Calculated properties

SnAg2BaSb2 (P-3m1) / r²SCAN+rVV10 / electrons per atom (filled shells, Ba 5p) 6.0 / band centre from the Fermi level (filled shells, Ba 5p) -13.87 eV / electrons per atom (filled shells, Ag 4d) 9.8 / band centre from the Fermi level (filled shells, Ag 4d) -4.96 eV / electrons per atom (filled shells, Sn 5s) 1.9 / band centre from the Fermi level (filled shells, Sn 5s) -6.36 eV
GaAsO3 (Cm) / DFT (r2SCAN) / electrons per atom (filled shells, As 4p) 1.7 / band centre from the valence band top (filled shells, As 4p) -3.18 eV / electrons per atom (filled shells, O 2p) 4.9 / band centre from the valence band top (filled shells, O 2p) -2.72 eV
Sn6Ag6Y (Immm) / DFT (r2SCAN) / electrons per atom (filled shells, Sn 5p) 2.8 / band centre from the Fermi level (filled shells, Sn 5p) -3.30 eV
Zn11CuSr (C2/m) / DFT (r2SCAN) / electrons per atom (filled shells, Cu 3d) 9.8 / band centre from the Fermi level (filled shells, Cu 3d) -3.39 eV / electrons per atom (filled shells, Zn 3d) 10 / band centre from the Fermi level (filled shells, Zn 3d) -7.63 eV
Sn3Ga2In3 (P-1) / DFT (r2SCAN) / electrons per atom (filled shells, In 5s) 1.3 / band centre from the Fermi level (filled shells, In 5s) -4.65 eV / electrons per atom (filled shells, In 5p) 1.7 / band centre from the Fermi level (filled shells, In 5p) -3.73 eV / electrons per atom (filled shells, Ga 4s) 1.2 / band centre from the Fermi level (filled shells, Ga 4s) -5.74 eV
(N2H5)2(C2N8) (P-1) / r²SCAN+rVV10 / electrons per atom (filled shells, C 2p) 2.4 / band centre from the valence band top (filled shells, C 2p) -5.78 eV / electrons per atom (filled shells, H 1s) 0.5 / band centre from the valence band top (filled shells, H 1s) -6.87 eV / electrons per atom (filled shells, N 2p) 3.5 / band centre from the valence band top (filled shells, N 2p) -4.37 eV
Ni2BaSi2 (I4/mmm) / DFT (r2SCAN) / electrons per atom (filled shells, Ba 5p) 6.0 / band centre from the Fermi level (filled shells, Ba 5p) -13.60 eV / electrons per atom (filled shells, Ni 3d) 8.9 / band centre from the Fermi level (filled shells, Ni 3d) -2.45 eV / electrons per atom (filled shells, Si 3p) 3.3 / band centre from the Fermi level (filled shells, Si 3p) -3.09 eV
Ga4Sc2La3 (C2/m) / DFT (r2SCAN) / electrons per atom (filled shells, Ga 4s) 1.2 / band centre from the Fermi level (filled shells, Ga 4s) -5.91 eV / electrons per atom (filled shells, Ga 4p) 2.4 / band centre from the Fermi level (filled shells, Ga 4p) -1.40 eV
In3PdCa (Pnma) / DFT (r2SCAN) / electrons per atom (filled shells, Pd 4d) 9.4 / band centre from the Fermi level (filled shells, Pd 4d) -3.42 eV / electrons per atom (filled shells, In 5s) 1.2 / band centre from the Fermi level (filled shells, In 5s) -5.57 eV / electrons per atom (filled shells, In 5p) 2.2 / band centre from the Fermi level (filled shells, In 5p) -2.84 eV
DyCuTe2O6Cl (P21/c) / r²SCAN+U / electrons per atom (filled shells, Dy 5d) 1.1 / band centre from the valence band top (filled shells, Dy 5d) -3.40 eV / electrons per atom (filled shells, Cu 3d) 9.2 / band centre from the valence band top (filled shells, Cu 3d) -3.30 eV / electrons per atom (filled shells, Te 5s) 1.4 / band centre from the valence band top (filled shells, Te 5s) -8.24 eV
Cu5Zn (Amm2) / DFT (r2SCAN) / electrons per atom (filled shells, Cu 3d) 9.8 / band centre from the Fermi level (filled shells, Cu 3d) -3.07 eV / electrons per atom (filled shells, Zn 3d) 10 / band centre from the Fermi level (filled shells, Zn 3d) -7.77 eV
LaAu6Al3 (P1) / DFT (r2SCAN) / electrons per atom (filled shells, La 5d) 2.1 / band centre from the Fermi level (filled shells, La 5d) -2.87 eV / electrons per atom (filled shells, La 4f) 0.2 / band centre from the Fermi level (filled shells, La 4f) -2.48 eV / electrons per atom (filled shells, Au 5d) 9.6 / band centre from the Fermi level (filled shells, Au 5d) -5.11 eV